DFT results

Task: estimate the DFT (PBEsol) result for the (111) surface of L12 Au3Ni [Pm-3m] (11.5 Å film).
Answer: mean distance to the nearest neighbour 2.752 Å, distance between the film's outermost nuclei 9.264 Å and shortest distance between two atoms 2.695 Å

Task: estimate the PBE+D3(BJ) result for a nanosheet of trigonal CaI₈Pb₃ [P3̄m1] (2 layers thick).
Answer: mean distance to the nearest neighbour 3.177 Å, height between the outermost atoms 10.77 Å and mean spacing of the layers 6.966 Å

Q: What does DFT (PBE) give for a (112̄0)-oriented hexagonal CdSe surface [P6₃/mmc] (8.1 Å thick film)?
A: The mean distance to the nearest neighbour is 2.774 Å, the distance between the film's outermost nuclei is 7.575 Å and the shortest distance between two atoms is 2.773 Å.

Task: estimate the DFT (PBE) result for a (010)-oriented orthorhombic NTiZr surface [Cmmm] (11.5 Å thick film).
Answer: mean distance to the nearest neighbour 2.146 Å, distance between the film's outermost nuclei 10.56 Å and shortest distance between two atoms 2.097 Å